| crystal | system | theory | remark | result |
|---|---|---|---|---|
| rutile-type GeO2(110) slab with 1.9 HF per nm² adsorbed on its originally bare surface | A = 1.07 nm² per surface cell | r2SCAN+rVV10 | sensitive to the slab's thickness | mean QTAIM (Bader) atomic charge in the starting surface, surface O subsequently bonded to 1 added H -1.23 e; mean atoms-in-molecules (AIM) Bader charge after the modification for surface O having 1 added H in its coordination shell -1.24 e; mean O–Ge back-bond length before modification, for back bonds that stay intact, surface O bonded to 1 of the added H 1.787 Å; ⟨d(O–Ge)⟩ of the intact back bonds after modification for surface O bonded to 1 of the added H atoms 1.929 Å |
| surface reaction in which Ir(cod)(Cp)* splits into Ir(cyclo[CCH2CH2CHCHCH2CH2CH])(Cp)* and H* on an Ir(211) slab | cod: 1,5-cyclooctadiene | optB88-vdW//rev-vdW-DF2 | the same calculation in rev-vdW-DF2 missed its lab check; the barrier may be far too high, as the path may not begin at the reactant's lowest pose | Ea,app (from the gas-phase reactant) -2.83 eV |